Ge(100)-(2×1), with one OH and one H on each dimer, and every OH on the same side of the row, recoil ejection of H from the surface, kick along the outward normal to the H atom, which has 1 H-Ge bond to the surface and lies 0.66 Å below the highest atom, 1.28 nm² cell at 0 K | r2SCAN molecular dynamics (remark: this method missed its lab check on differences between elements' cohesive energies; from the kinematics of one elastic head-on hit from behind, so not a sputtering threshold) | minimum He projectile energy E_min for the threshold recoil: 5.01 eV | minimum Ne projectile energy E_min for the threshold recoil: 17.8 eV | minimum Ar projectile energy E_min for the threshold recoil: 33.5 eV | minimum Kr projectile energy E_min for the threshold recoil: 68.6 eV | minimum Xe projectile energy E_min for the threshold recoil: 106 eV | min. e-beam energy for threshold recoil: 1.48 keV
monolayer of MoS2, then modified (S replaced by 2 O: 2.9 per nm²), recoil ejection of S from the surface, S recoil perpendicular to and away from the surface, site 2.17 Å below the outermost atom, 4 S–Mo surface bonds, cell area 1.40 nm², 0 K | r2SCAN molecular dynamics (remark: not checked against measurements; it passes close to another atom; from the kinematics of one elastic head-on hit from behind, so not a sputtering threshold) | minimum He projectile energy E_min for the threshold recoil: 19.2 eV | minimum Ne projectile energy E_min for the threshold recoil: 7.97 eV | minimum Ar projectile energy E_min for the threshold recoil: 7.65 eV | minimum Kr projectile energy E_min for the threshold recoil: 9.44 eV | minimum Xe projectile energy E_min for the threshold recoil: 12.0 eV | min. e-beam energy for threshold recoil: 101 keV